With HSE06, we obtain for interstitial Ir in alpha-alumina (charge -2, spin 1/2, about C1 symmetry, nucleus: Ir with 4 Al at 2.21 to 2.53 Å and 4 O at 2.28 to 2.51 Å, part of the defect and with the most spin) (remark: transition-metal guests' couplings missed their lab check; a lower, rearranged state exists; much of the isotropic part may be the PAW potential's error; the PAW potential made test molecules' isotropic parts too large; the orbital term is left out, and may be large; the isotropic part lacks core polarization; in a test radical the isotropic part was over 25% off the all-electron value) a principal ¹⁹³Ir hyperfine value (smallest in size) of 515 MHz, a principal ¹⁹³Ir hyperfine value (middle in size) of 531 MHz and a principal ¹⁹³Ir hyperfine value (largest in size) of 552 MHz.

With HSE06, we obtain for interstitial Ir in β-Si3N4 in P63/m (charge 0, spin 1/2, about C1 symmetry, nucleus: Ir with 3 N at 2.23 to 2.43 Å and 1 Si at 2.34 Å, part of the defect and with the most spin) (remark: transition-metal guests' couplings missed their lab check; much of the isotropic part may be the PAW potential's error; the PAW potential made test molecules' isotropic parts too large; the orbital term is left out, and may be large; the isotropic part lacks core polarization; in a test radical the isotropic part was over 25% off the all-electron value) a principal ¹⁹³Ir hyperfine value (smallest in size) of 85.1 MHz, a principal ¹⁹³Ir hyperfine value (middle in size) of 120 MHz and a principal ¹⁹³Ir hyperfine value (largest in size) of 137 MHz.